DFT results

Task: estimate the PBE linear response, mean field result for CuRhF6 (space group R-3, No. 148) (transition: Curie).
Answer: mean-field Curie temperature by linear response 411 K